DFT results

CaAg (R$\bar{3}$m) by DFT (LDA) => calculated band gap 0.00 eV
Ge$_2$InSbTe$_5$ (P3m1), Ge-site B (site 1 of 2), sublattice concentration 1/8 by rVV10 => lattice constant a 4.302 Å, lattice constant c 17.61 Å, mean distance from the doped site to its 3 nearest neighbours 2.226 Å, change in volume per atom -0.490 %
Li$_4$Mg (C2/m) by WC => density of states within about 0.2 eV of the Fermi level 0.501 states/eV per atom
ordered Ge$_{0.25}$Si$_{0.75}$O$_2$ (P$\bar{4}$), neutral vacancy on the Si sublattice (site 2 of 2), 24-atom simulation cell, with respect to the elemental phases by DFT-PBE (remark: doubtful: it includes the strain energy of another functional's geometry) => defect formation energy 15.61 eV
Ta3Mo2 (Fmmm), (010) surface, 9.2 Å film by r2SCAN+rVV10 => calculated band gap 0.00 eV
RuO2 (I41/amd), (110) surface, 5.4 Å film by PW91 (remark: doubtful: it includes the strain energy of another functional's geometry) => surface energy 1.48 J/m²
CsLiSO4 (P63), neutral S vacancy, 28-atom cell by r2SCAN+D3(BJ) => net spin moment of the cell 6 μB, largest spin moment on one atom 0.986 μB
InGa$_2$As$_2$Bi (11$\bar{2}$0) (P3m1), 8.6 Å slab by PBE+D3(BJ) => electron affinity 3.98 eV
Ga3TeS2, sheet by DFT-PBE => lattice constant a 3.821 Å, lattice constant b 10.01 Å, mean distance to the nearest neighbour 2.426 Å, height between the outermost atoms 5.369 Å, mean distance from S to its 3 nearest neighbours 2.396 Å
rutile HfO$_2$ by LAK => hole mass (harmonic mean over directions) 1.952 m_e
PtSTe (P3m1), (11-20) surface, 7.7 Å film by DFT-PBE => mean distance to the nearest neighbour 2.445 Å, distance between the film's outermost nuclei 6.230 Å, shortest distance between two atoms 2.295 Å
W2SeTe3 (C2/m) by rev-vdW-DF2 => calculated smallest direct gap 0.972 eV
MnGeCl$_6$ (R3), 2D slab, 1-layer-thick film by DFT (LDA) => ionization potential 6.08 eV
IrNi$_3$ (11$\bar{2}$0) (R$\bar{3}$m), 5.2 Å slab by r2SCAN+rVV10 => density of states within about 0.2 eV of the Fermi level 1.108 states/eV per atom, spin polarisation near the Fermi level -51.00 %, largest spin moment on one atom 1.031 μB
Hf2GeSiO8 (I-4), neutral O vacancy (next to 1 Ge), 24-atom cell, from the pure elements by DFT-PBEsol => defect formation energy 4.03 eV
alpha-Si$_3$N$_4$ (P31c), N-site S (site 4 of 4), sublattice concentration 1/16 by r2SCAN+D3(BJ) (remark: doubtful: it includes the strain energy of another functional's geometry) => substitution energy 5.24 eV